{"formula": "RhCoAl2", "sg": "P4/mmm, no. 123", "case": "[100] axis strained by +1.5%, remaining dimensions unchanged", "xc": "DFT-PBE", "wavenumber of the lowest-lying optical phonon at the Brillouin zone centre (negative if imaginary) [cm⁻¹]": 154.0}
{"formula": "2H-silver", "case": "(0001) plane strained biaxially by -2.4%", "xc": "GFN1-xTB (tight binding)", "wavenumber of the lowest-lying optical phonon at the Brillouin zone centre (negative if imaginary) [cm⁻¹]": 54.79}
{"formula": "RuMoN2", "sg": "P-3m1, no. 164", "xc": "DFT-PBEsol", "wavenumber of the lowest-lying optical phonon at the Brillouin zone centre (negative if imaginary) [cm⁻¹]": 66.99}
{"formula": "SiS2-type beryllium chloride", "xc": "MACE-MPA-0+D3(BJ) (machine-learned potential)", "wavenumber of the lowest-lying optical phonon at the Brillouin zone centre (negative if imaginary) [cm⁻¹]": 63.29}
{"formula": "zinc-blende GaP", "sg": "F-43m", "case": "+2% biaxial strain in the (110) plane", "xc": "PET-OMAD-S (machine-learned potential)", "wavenumber of the lowest-lying optical phonon at the Brillouin zone centre (negative if imaginary) [cm⁻¹]": 329.1}
{"formula": "Ca2ZrTiO6", "sg": "P4mm, no. 99", "xc": "DFT-PBEsol", "wavenumber of the lowest-lying optical phonon at the Brillouin zone centre (negative if imaginary) [cm⁻¹]": 93.02, "mean electronic dielectric constant ε∞": 4.631, "n_avg (long-wavelength limit, mean over directions)": 2.152, "Δn (ne − no)": -0.089}
{"formula": "MoNbS4", "sg": "P-6m2, no. 187", "case": "(0001) plane strained biaxially by +2.4%", "xc": "rev-vdW-DF2", "wavenumber of the lowest-lying optical phonon at the Brillouin zone centre (negative if imaginary) [cm⁻¹]": 13.93}
{"formula": "beta-magnesium arsenide", "sg": "P-3m1, no. 164", "xc": "DFT-PBEsol", "wavenumber of the lowest-lying optical phonon at the Brillouin zone centre (negative if imaginary) [cm⁻¹]": 109.6}
{"formula": "AgCuCl2", "sg": "R3m", "xc": "DFT-PBE", "wavenumber of the lowest-lying optical phonon at the Brillouin zone centre (negative if imaginary) [cm⁻¹]": 20.62}
{"formula": "wurtzite indium nitride", "sg": "P63mc, no. 186", "case": "(0001) plane strained biaxially by +1.5%", "xc": "PBE+D3(BJ)", "wavenumber of the lowest-lying optical phonon at the Brillouin zone centre (negative if imaginary) [cm⁻¹]": 80.15}
{"formula": "GaAlP2", "sg": "P3m1, no. 156", "xc": "PET-OMAD-S (machine-learned potential)", "wavenumber of the lowest-lying optical phonon at the Brillouin zone centre (negative if imaginary) [cm⁻¹]": 82.06}
{"formula": "Al2PAs", "sg": "Pmn21, no. 31", "xc": "DFT-PBEsol", "wavenumber of the lowest-lying optical phonon at the Brillouin zone centre (negative if imaginary) [cm⁻¹]": 71.73, "mean electronic dielectric constant ε∞": 8.990, "n_avg (long-wavelength limit, mean over directions)": 2.998}
{"formula": "InAlN2", "sg": "P-6m2, no. 187", "xc": "DFT (LDA)", "wavenumber of the lowest-lying optical phonon at the Brillouin zone centre (negative if imaginary) [cm⁻¹]": -333.1, "mean electronic dielectric constant ε∞": 6.195}
{"formula": "BiAlO3", "sg": "P3m1", "xc": "SevenNet-0+D3(BJ) (machine-learned potential)", "wavenumber of the lowest-lying optical phonon at the Brillouin zone centre (negative if imaginary) [cm⁻¹]": 89.65}
{"formula": "Li2SbNbO6", "sg": "Amm2, no. 38", "xc": "MACE-MPA-0 (machine-learned potential)", "wavenumber of the lowest-lying optical phonon at the Brillouin zone centre (negative if imaginary) [cm⁻¹]": 37.95}
{"formula": "CdHgPCl", "sg": "Pmm2, no. 25", "case": "(010) plane strained biaxially by +2.4%, remaining dimensions unchanged", "xc": "MACE-MPA-0 (machine-learned potential)", "wavenumber of the lowest-lying optical phonon at the Brillouin zone centre (negative if imaginary) [cm⁻¹]": 47.08}